Simulation summary

compound  case  functional  remark  result
Ge(100)-(2×1):H with one H per dimer atom  reaction BuSH → SBu* + H* (by S-H scission; BuSH = butanethiol), 1.28 nm² cell  optB88-vdW//r2SCAN+rVV10  r2SCAN+rVV10 missed its lab check on barriers  barrier height measured from the adsorbed state 1.15 eV; energy of the transition state with respect to the separated reactants 0.65 eV
fluorinated (-111)-oriented slab of monoclinic ZrO2 with 18.0 × 10¹⁴ fluorine atoms per cm²  ligand transfer F* + BCl3 → Cl* + BFCl2, which hands Cl to a top Zr atom (originally bonded to 5 F and 3 O; already with 2 Cl in place of as many F), 1.33 nm² cell  ωB97M-V//r2SCAN+rVV10  r2SCAN+rVV10 missed its lab check on barriers; a surface atom is also pulled from its site; the starting surface has a lower form; the surface is metastable, as it has a lower form  barrier height measured from the adsorbed state 0.97 eV; ETS − E_separated reactants 0.42 eV; reverse reaction barrier with the products still adsorbed 0.70 eV; overall barrier height with desorption, max(Ej − Ei) for state j after state i 0.97 eV
uncovered Mo(110) surface  reaction Cl* + AlMe2* → AlMe2Cl (ligand's removal by a reducing agent's fragment; following AlMe2Cl → AlMe2* + Cl*; the grafted Al is bonded to three Mo of the surface), 1.12 nm² cell  r2SCAN+rVV10  not checked against measurements  activation energy barrier (Ea) 0.48 eV; overall kinetic barrier for reaction and desorption (largest cumulative climb between any state and a later one) 2.76 eV
otherwise clean GaN(10-10), with one Al atom in the nearest like top site that isn't bonded to the site  reaction H* + H* → H2(g) (recombinative desorption) at two bonded surface atoms (Ga-H and N-H), 1.32 nm² cell  r2SCAN+rVV10  this method missed its lab check on barriers  activation energy barrier (Ea) 2.48 eV; reverse activation barrier measured from the adsorbed final state 0.70 eV